Crystal & Space group & Case & Functional & Remark & Result \\
\hline
Mg3Zn3Al4N8 & No. 5 & - & PBE+D3 & doubtful: it includes the strain energy of another functional's geometry & alloy formation enthalpy from the C2/c parent compounds Mg3Al2N4 and Zn3Al2N4 21.61 meV atom⁻¹ \\
sylvanite AuAgTe4 & - & neutral missing Te atom (V(Te)) (4-fold site), 24-atom cell, from the pure elements & PBEsol & - & energy of formation 1.22 eV \\
HfTiSi4 & No. 22 & (110) slab, 6.3 Å film & PBEsol & - & surface energy σ 2.37 J m-2 \\
ScMn2S3 & No. 71 & - & LDA & - & net magnetization 1.45 μB per atom \\
PbBi & No. 123 & (110) slab, 5.0 Å film & r2SCAN & - & surface energy σ 0.23 J m-2 \\
Al2PAs & P-4m2 & neutral Al vacancy, 32-atom cell, from the pure elements & LDA & doubtful: it includes the strain energy of another functional's geometry & energy of formation 4.97 eV \\
PtNi4Al5 & No. 123 & (110) slab, 6.1 Å film & PBEsol & - & surface energy σ 1.68 J m-2 \\
SnSi2Ge3 & No. 44 & - & LDA & - & computed E_g 0.28 eV \\
Y4O4TeSe & No. 65 & - & MACE-MPA-0 (machine-learned potential) & - & G_VRH 23.38 GPa; Hill Young's modulus E_H 63.22 GPa; maximum phonon frequency at Γ (simulation cell) 556.4 1/cm; Poisson's ratio (Voigt–Reuss–Hill average) 0.352; polycrystalline longitudinal sound velocity 4.279 km s⁻¹; polycrystalline transverse sound velocity 2.045 km s⁻¹ \\
Nb2CN & No. 156 & (11-20) slab, 8.1 Å film & PBEsol & - & work function 3.91 eV \\
GaAlP2 & No. 115 & (100) slab, 9.7 Å film & PBEsol & doubtful: it includes the strain energy of another functional's geometry & surface energy σ 0.94 J m-2 \\
AgBiAsI & R3m & (11-20) surface, 8.3 Å film & PET-OMat-S (machine-learned potential) & doubtful: the cells may differ in a second way, such as a distortion that only some of them made, so their differences needn't come from the stated change & surface energy σ 0.16 J m-2 \\